| formula | symmetry | method | remark | formation energy referenced to the P4/mmm phases of MnFePdNi5 and MnCoPdNi5 [meV/atom] |
|---|---|---|---|---|
| tetragonal Ni10Pd2CoFeMn2 | No. 139 | PBE | doubtful: it includes the strain energy of another functional's geometry | 0.637 |